When the reaction Ir(EtCp)(CO)2* → Ir(cyclo[C(CHCH3)CHCHCHCH])(CO)2* + H* on Ir(111) precovered with 1.9 (EtCp) per nm² (simulation cell of 1.61 nm² in the surface plane) is calculated with harmonic transition-state theory on RPBE//rev-vdW-DF2 (remark: may be too fast, as any rise to the separated fragments isn't counted), the common logarithm of the reaction probability per surface collision from the gas phase at 300 °C, layer blocking not included is -11.5.